{"formula": "Si2CN4", "sg": "Aea2, no. 41", "case": "Rh substituting for Si (Rh_Si)", "xc": "HSE", "distance from the Rh atom to its nearest neighbour, N (charge +1) [Å]": 1.82, "displacement of the Rh atom from the lattice site (charge +1) [Å]": 0.23, "distance from the Rh atom to its nearest neighbour, N (charge 0) [Å]": 1.93, "displacement of the Rh atom from the lattice site (charge 0) [Å]": 0.31, "distance from the Rh atom to its nearest neighbour, N (charge -1) [Å]": 1.97, "displacement of the Rh atom from the lattice site (charge -1) [Å]": 0.44}
{"formula": "YAl3N4", "sg": "Cm, no. 8", "case": "Rh substituting for Y (Rh_Y), chemically ordered alloy", "xc": "r²SCAN", "distance from the Rh atom to its nearest neighbour, N (charge -1) [Å]": 2.11, "displacement of the Rh atom from the lattice site (charge -1) [Å]": 0.18, "distance from the Rh atom to its nearest neighbour, N (charge -3) [Å]": 2.08, "displacement of the Rh atom from the lattice site (charge -3) [Å]": 0.66}
{"formula": "anosovite-type Ta3N5", "case": "Rh substituting for Ta (Rh_Ta), Wyckoff position 8f, coordinated by 6 N at 2.09 Å on average", "xc": "DD-RSH-CAM", "remark": "this charge state isn't settled", "distance from the Rh atom to its nearest neighbour, N (charge +2) [Å]": 1.99, "displacement of the Rh atom from the lattice site (charge +2) [Å]": 0.18, "distance from the Rh atom to its nearest neighbour, N (charge -2) [Å]": 2.07, "displacement of the Rh atom from the lattice site (charge -2) [Å]": 0.12}